Task: estimate the r2SCAN+rVV10 result for rutile TiO2 ((100) film strained 25% of the way to the lattice of WO2, space group Pnnm) (remark: not checked against measurements).
Answer: mean bond length of Ti 1.950 Å, shortest bond of Ti 1.935 Å, effective coordination number of Ti 6, largest displacement of Ti from its ideal site 0.00 Å and largest displacement of O from its ideal site 0.03 Å